Formula	System	Theory	Remark	Result
H_ad on the Si-terminated NiSi2(111) slab already carrying 9.5 Cl adatoms per nm²	surface cell area 1.15 nm²	rev-vdW-DF2	the surface itself rearranges	minimum adsorbate–surface H–Si distance 1.60 Å; minimum adsorbate–surface H–Ni distance 1.67 Å
atomic H adsorbed on Si-terminated NbSi2(10-12) precovered with 5.2 I per nm²	1.53 nm² cell	rev-vdW-DF2	-	minimum adsorbate–surface H–Si distance 1.51 Å
B2H6/β-Si3N4(0001) adsorption system, bare surface	molecular adsorption, coverage 0.67 nm⁻²	r²SCAN+rVV10	the surface is metastable, as it has a lower form; at best metastable, as a reacted form is lower in r2SCAN+rVV10	shortest H-Si bond length between adsorbate and surface 1.70 Å; largest change in B–H bond distance upon adsorption 0.056 Å